DFT results

1. intermetallic CaHf3Pd2 [P4/mmm], (001) surface plane: r²SCAN surface formation energy 0.9 J/m2